First-principles data

DFT-r2SCAN predicts that an O atom (bonded to 2 In and 2 Zn; 3.93 Å from the defect) at interstitial H (charge -1; as a hydroxyl; nearest metals In at 2.6 Å, Zn at 2.6 Å, Ga at 3.0 Å, Ga at 3.0 Å and Ga at 3.1 Å) in amorphous InGaZnO4 of low density (5.24 g/cm³) (remark: such values missed their lab check; a learned potential made the glass; metals trap two of the electrons, and in HSE06 such forms are almost never as stable as charge +1) has a ¹⁷O NMR quadrupolar coupling parameter C_Q of -1.51 MHz and an asymmetry parameter of the nuclear quadrupole interaction of 0.53.